Simulation summary

According to r2SCAN+rVV10, a short-circuited W(110)/Hf0.5Zr0.5O2(001)/W(110) capacitor with a polar Pca2_1 film (t = 8 cation layers, cation-ordered, W (bcc) strained to lattice-match the film, abrupt monodomain model, P = 0 for cubic fluorite, 1/2 excess H per outermost cation site at the upper interface) (remark: not checked against measurements; such voltages were far off in lab checks, mostly with the wrong sign) has a built-in voltage (top electron barrier minus bottom, at zero displacement field) of 0.04 V.